Calculated properties

Calculations on SrRu2S4O2 (#5) with r2SCAN yield a shortest Sr–neighbor distance in the first coordination shell of 2.486 Å and a maximum first-shell bond length around strontium of 2.486 Å.